Computed values

Compound	Symmetry	Theory	Remark	Enthalpy of mixing ΔH_mix with respect to pure P63/mmc silicon and P63/mmc germanium [meV atom⁻¹]
monoclinic Si7Ge	Cm	DFT-LDA	doubtful: it includes the strain energy of another functional's geometry	5.906
SiGe	Cmc21	GFN1-xTB (tight binding)	-	-49.60